Simulation summary

Within PBE0-D3(BJ) on r²SCAN+rVV10 geometries, the reaction P-O + H2O → P-OH + H-O of one molecule with one P-O bond in phosphosilicate glass with one P to eight Si (modelled as Si32P4O74) (at one 1.54 Å bond picked as typical, with the attacked P bonded to 4 O, and the leaving O to 1 P and 1 Si at an angle of 157° to the bond) (remark: the same calculation in r2SCAN+rVV10 missed its lab check on reaction energies; the glass is a bond-switching model) is found to have an E(product) − E(empty glass) − E(free molecule) of 0.62 eV.
Within RPBE//rev-vdW-DF2, the reaction CH2* + O* → CH* + OH* on Mo(110) (remark: not checked against measurements) is found to have an energy change of the surface reaction, each species adsorbed on its own of 0.35 eV.
Within RPBE//rev-vdW-DF2, the reaction RhF4* → RhF3* + F* on Al/Rh-terminated RhAl(110) (remark: this method puts whole depositions too far uphill) is found to have an energy change of the surface reaction, each species adsorbed on its own of 0.25 eV.
the reaction SiHCl3* → SiHCl2* + Cl* on Co/Si-terminated CoSi2(110) was studied in r²SCAN+rVV10//rev-vdW-DF2 (remark: not checked against measurements), where its energy change of the surface reaction, each species adsorbed on its own equals -1.13 eV.